| Formula | Space group | Case | Theory | Remark | Result |
|---|---|---|---|---|---|
| MgTiN2 | Pmma | no spin | r2SCAN | - | mass density 3.64 g/cc; cohesive energy 5.51 eV/atom |
| PbTiI$_{6}$ | P$\bar{1}$ | - | r²SCAN+rVV10 | - | volume 37.6 Å3/atom |
| As$_{2}$Te$_{3}$ | P2$_{1}$/c | - | a fit to the RPA's screening (on r²SCAN's bands) | - | range-separation parameter μ 1.17 Å⁻¹ |
| CsSc$_{6}$Ir$_{6}$Al$_{2}$Te$_{2}$ | P$\bar{4}$m2 | - | r2SCAN | the magnetic order is undecided | maximum on-site magnetic moment 0.05 μ_B; μ$_{0M}$ 0.02 T; spin polarization ratio at the Fermi energy (absolute value) 12 % |